With r2SCAN meta-GGA, we obtain for a Si dangling bond (backed by three Si, a model of the Pb1 centre) near the interface of SiO2/Si(001) interface (0.7 Å into the Si from interface 2) (remark: one site in one model; one charge is only metastable; the same calculation in HSE06 failed its lab check) a Fermi energy relative to the Si VBM at which charge states +1 and 0 are equally stable of -0.38 eV.
With ωB97M(2)//PBE0-D3(BJ), we obtain for the gas-phase reaction SeMe(NHtBu) → SeMe + NHtBu (remark: not checked against measurements) a bond dissociation energy at 298 K (as an enthalpy) of 234.3 kJ/mol.
With r2SCAN ΔSCF on r2SCAN+rVV10 geometries, we obtain for a surface Si atom (bonded to 4 N; 3.5 Å below the adsorbate-free surface's top heavy atom) beside reacted HfBr4 (split into Br3Hf (on N) and Br (on Si)) on amorphous Si3N4 bearing 4.3 NH2 groups and 4.3 NH groups per square nanometer (coverage 0.86 per nm²) (remark: its lab check passed, but had no case like this; one small patch, and a learned potential made the glass; the surface is metastable, as it has a lower form; other products may be lower) a BE(Si 2p3/2) relative to E_vac of the surface prior to adsorption (single-line experimental calibration) of 105.32 eV, a Si 2p3/2 chemical shift referenced to the substrate's own Si 2p3/2 line of 0.08 eV, an initial-state contribution to the substrate-referenced silicon 2p3/2 binding-energy shift of 0.13 eV and a final-state term of ΔE_B(Si 2p3/2) relative to the substrate peak of -0.05 eV.
Calculations on the aqueous cleavage of the Si-F bond of Si(OSiH3)(OH)2-F (a cluster model of fluorinated SiO2) by OH⁻ (3 further explicit waters, etchant at 1 mol/L, associative path) with LC-ωPBE-D3(BJ)/SMD//B3LYP-D4 (remark: this method missed its lab check; the change with temperature is unreliable) yield a log10 of the Eyring rate constant per bond (s⁻¹) at 80 °C and 1 M etchant of 5.3.
Calculations on CH3 adsorbed on the Al/Co termination of CoAl(110) with rev-vdW-DF2 yield a change in zero-point energy upon adsorption of 0.1 eV, a q_ads (Bader) of -0.58 e, a ΔΦ_ads at an area of 0.91 nm² per adsorbate of -0.35 eV and a highest harmonic wavenumber of the adsorbate of 2872 cm-1.
With HSE06+rVV10 on r2SCAN+rVV10 geometries, we obtain for one Cu atom on free-standing monolayer h-BN with a single B vacancy, at 2% biaxial tension (remark: the same calculation in r2SCAN+rVV10 missed its lab check) a binding strength at the deepest site, measured from the isolated atom (positive if bound) of 6.17 eV, an energy of the transition state for crossing the sheet, with the free atom as zero of -5.53 eV, an energy at the most stable site relative to an adatom on the pristine sheet of -5.88 eV and an energy difference between the penetration transition state and an adatom on the pristine sheet, positive if the transition state is higher of -5.24 eV.
Calculations on the fragmentation of adsorbed SiIN(CH3)2 into N(CH3)2 and SiI adspecies on Si-terminated NbSi2(10-12) with optB88-vdW//rev-vdW-DF2 (remark: not checked against measurements; a pose with a barely broken bond is lower) yield a ΔE_rxn (species adsorbed separately) of -0.36 eV.
Calculations on a Zn atom (neighbours O at 1.97, 2.03, 2.06 and 2.16 Å; H at 1.71 Å; nearest metal In at 2.99 Å; 1.71 Å from the defect) at interstitial H (charge -1; as H on metal; nearest metals Zn at 1.7 Å, In at 1.8 Å, Zn at 2.9 Å, In at 3.2 Å and Ga at 3.3 Å) in low-density amorphous InGaZnO4 (4.75 g/cm³) with HSE06 on r2SCAN geometries (remark: such values missed their lab check; a learned potential made the glass; usually not the lowest form at this charge; the sign means little, as η is near 1) yield a ⁶⁷Zn quadrupole coupling constant (C_Q) of -14.9 MHz and a η (EFG) of 0.94.
Calculations on a pair made of a substitutional C impurity at the Si site and a substitutional Sn impurity at the Si site in quartz (SiO2) in #154 (charge 0, C1 symmetry, local vibrational mode: the 3rd highest of 5, in a phonon gap) with RPBE at r2SCAN's lattice (remark: its lab check passed, but had no case like this; the structure may be metastable in r2SCAN) yield a harmonic frequency of 941 cm-1.
With CCSD(T)//ωB97X-D3(BJ), we obtain for the gas-phase dissociative electron attachment e⁻ + SiCl(NMe2) → Si(NMe2)⁻ + Cl (remark: not checked against measurements; a ground state's spin is unsure) a thermodynamic threshold (T = 0 K) of 4.33 eV.
Calculations on atomic Cl adsorbed on diamond(111), with one H on each top C atom (coverage 1.14 per nm²) with r2SCAN+rVV10 (remark: not checked against measurements; the gap nearly closes, so it's sensitive to the cell and method) yield an adsorption energy, defined as E(adsorbate/surface) − E(surface) − E(free adsorbate) of -1.21 eV and an adsorption energy relative to ½ Cl2 of 0.10 eV.
Calculations on an O atom (bonded to 3 Ga at 1.82 to 1.85 Å) in amorphous Ga2O3 (defect-free, quenched sample 1) with r2SCAN with semicore states (remark: such values missed their lab check; a learned potential made the glass) yield a ¹⁷O quadrupolar coupling constant C_Q of 6.05 MHz.
With ωB97X-D3(BJ), we obtain for gaseous Zn(C2H5)(CH3) a net dipole moment of 0.09 D.
Calculations on a Cl atom (bonded to B) of intact adsorbed BCl3 on clean (111) surface of iridium (coverage 0.98 per nm²) with RPBE ΔSCF on r2SCAN+rVV10 geometries (remark: not checked against measurements; at best metastable, as a reacted form is lower) yield a Cl 2p3/2 binding energy plus the adsorbate-free surface's work function minus the 2p3/2 binding energy of Cl bonded to B in gaseous BCl3 of -2.87 eV.
With r2SCAN meta-GGA, we obtain for an O atom (bonded to 2 In and 2 Zn; 3.79 Å from the defect) at interstitial H (charge +1; as a hydroxyl; nearest metals Ga at 2.3 Å, Zn at 2.4 Å, Ga at 2.5 Å, Ga at 2.9 Å and In at 3.3 Å) in amorphous InGaZnO_x (In/Ga/Zn molar ratio 2/1/2) (remark: such values missed their lab check; a learned potential made the glass; includes a lasting rearrangement of the glass) a ¹⁷O quadrupolar coupling constant C_Q of -2.38 MHz and a η (EFG) of 0.14.
With scalar-relativistic r2SCAN, we obtain for an isolated system of one neutral krypton atom and one neutral xenon atom (lowest electronic state found) an ε_HOMO(R = 0.3 Å) of -4.48 eV, an ε_HOMO(R = 0.35 Å) of -3.37 eV, an ε_HOMO(R = 0.4 Å) of -3.18 eV, an ε_HOMO(R = 0.45 Å) of -3.60 eV, an ε_HOMO(R = 0.5 Å) of -4.02 eV and an ε_HOMO(R = 0.6 Å) of -3.47 eV.